DFT results

Q: What does BLYP give for MnZn₂WO₆ in P1 (uud state)?
A: The net magnetic moment is 0.2 μB/atom.